First-principles data

| compound | symmetry | theory | states at the Fermi level [per eV per atom] |
|---|---|---|---|
| Au2La6N | P21/c | r2SCAN | 0.85 |